Simulation summary

DFT (r2SCAN) predicts that Mg$_{2}$WRe$_{2}$O$_{12}$ (C2/c, No. 15) has a high-frequency dielectric constant of 2.51, a frequency of the softest optical mode at the Brillouin-zone center of 39 cm^-1 and a wavenumber of the highest vibrational mode at the Brillouin zone center with TO–LO splitting of 1041 cm^-1.

DFT (r2SCAN) predicts that SrCd2Si2 (I4/mmm) has a volumetric mass density of 5.43 g/cc, an energy relative to competing phases of 32 meV atom⁻¹, an E$_{coh}$ of 2.91 eV per atom and a DOS(E$_{F}$) of 0.17 per eV per atom.

r2SCAN+rVV10 with independent particles and HSE06's gap, at 589 nm gives KSbBr$_{4}$ (P2/c, No. 13) a birefringence at 589 nm (if below the direct band gap) of 0.136 and a sub-direct-gap refractive index n(589 nm) of 2.22.

DFT (r2SCAN) predicts that BaCa$_{2}$P$_{2}$ (P$\bar{3}$m1, No. 164) has a total magnetic moment per atom of 0.00 μ_B/atom.

DFT (r2SCAN) predicts that YRh$_{2}$Zn$_{3}$ (P6/mmm, No. 191) has a total magnetic moment per atom of 0.00 μ_B/atom.

DFT (r2SCAN) predicts that Mg$_{2}$PtO$_{4}$ (Imma, No. 74) has a V/N of 11.1 A^3/atom.

r2SCAN+rVV10 predicts that YAgTe$_{2}$ (P3m1, No. 156) has a total magnetic moment per atom of 0.00 μ_B/atom.

DFT (r2SCAN) predicts that CsLa(SeO$_{4}$)$_{2}$ (P2$_{1}$/c, No. 14) has a total magnetic moment per atom of 0.00 μ_B/atom.

Boltzmann equation in r2SCAN gives NaZn$_{3}$ScS$_{5}$ (R3m, No. 160) (temperature: 300) a κ$_{l}$,avg (300 K, phonon BTE, r2SCAN) of 6.04 W/(m K).

r2SCAN+rVV10 gives SnOF$_{2}$ (C2/c, No. 15) a V/N of 13.1 A^3/atom.

DFT (PBEsol) predicts that Li$_{4}$Ba$_{3}$SrF$_{12}$ (Im$\bar{3}$m, No. 229) has a high-frequency dielectric constant of 2.64, a frequency of the softest optical mode at the Brillouin-zone center of 33 cm^-1 and a wavenumber of the highest vibrational mode at the Brillouin zone center with TO–LO splitting of 514 cm^-1.

r2SCAN, with a core hole predicts that YAl2Si2 (P-3m1) (element: Al) has a mean Al 2p3/2 core-level binding energy from core-hole calculations of 73.14 eV and a largest Al 2p3/2 core-level shift between any two sites of 0.00 eV.

HSE06 with spin-orbit coupling gives BaMg$_{3}$Ge$_{2}$ (P4/nmm, No. 129) a HSE06+SOC band gap of 0.00 eV and an E$_{inv}$ (HSE06, negative for inverted bands) of -0.27 eV.

r2SCAN+rVV10 gives tetragonal CsPb2Br5 (I4/mcm) a total magnetic moment per atom of 0.00 μ_B/atom.

hybrid DFT (HSE06) gives K$_{2}$ZnSn$_{2}$Se$_{6}$ (P4/ncc, No. 130) a calculated smallest direct gap of 2.54 eV.

r2SCAN+rVV10 predicts that BNH$_{2}$ (Pmn2$_{1}$, No. 31) has a volumetric mass density of 1.79 g/cc, an energy relative to competing phases of 64 meV atom⁻¹ and an E$_{coh}$ of 4.59 eV per atom. In the lab, BNH2 (tetragonal, P41212) shows a density of 1.115 g/cm³ (115 K, calculated from lattice parameters).

DFT (r2SCAN) predicts that NaIn$_{3}$O$_{2}$F$_{6}$ (P$\bar{3}$m1, No. 164) has a bulk modulus K of 46 GPa.

r2SCAN+rVV10 gives Ca5MgP4 (Pnma) a volumetric mass density of 2.39 g/cc, an energy relative to competing phases of 3 meV atom⁻¹ and an E$_{coh}$ of 4.00 eV per atom.

rev-vdW-DF2 gives tetradymite-type Bi2Te2Se (R-3m) a V/N of 33.2 A^3/atom.

DFT (r2SCAN) predicts that IrSbS (Pmn2$_{1}$, No. 31) has a total magnetic moment per atom of 0.00 μ_B/atom.

DFT (r2SCAN) predicts that Mg$_{2}$PdB$_{2}$ (P$\bar{6}$m2, No. 187) has an enthalpy of formation of -0.29 eV per atom.

DFT (r2SCAN) gives Ca$_{2}$PbSnSe$_{4}$ (Cmmm, No. 65) a high-frequency dielectric constant of 14.39.

r2SCAN+rVV10 predicts that KRh2As2 (I4/mmm) has a total magnetic moment per atom of 0.00 μ_B/atom.

DFT (r2SCAN) gives RbLu$_{2}$F$_{7}$ (I$\bar{4}$m2, No. 119) (remark: without LO-TO splitting) a top zone-centre optical mode of 544 cm^-1.